Within r²SCAN on HSE06 geometries, the point defect Be_C in cubic diamond (C) (charge +1, spin 3/2, about Td symmetry, nucleus: C with 3 C at 1.51 Å and 1 Be at 1.70 Å, 1.7 Å from the atom with the most spin, mean of 4 alike) (remark: in a test radical the isotropic part was over 25% off the all-electron value) is found to have an isotropic HFCC for ¹³C of 17.2 MHz and an anisotropic ¹³C HFC A_aniso (A∥ = A_iso + 2A_aniso) of 10.2 MHz.
Within HSE06, fluorine incorporated on the carbon sublattice neighboring vanadium incorporated on the silicon sublattice in 4H-SiC (4H polytype, charge +2, spin 1, on the hexagonal site of C and the quasi-cubic site of Si, about C1 symmetry, nucleus: C with 3 Si at 1.86 to 1.87 Å and 1 V at 2.03 Å, 2.03 Å from the atom with the most spin) is found to have an isotropic HFCC for ¹³C of -15.2 MHz, an anisotropic ¹³C HFC A_aniso (A∥ = A_iso + 2A_aniso) of -0.45 MHz, a net spin within the atom's Voronoi cell of -0.012 electrons, an integrated s spin density inside the atomic PAW sphere of -0.005 electrons and a p contribution to the site's PAW-sphere spin magnetisation of -0.023 electrons.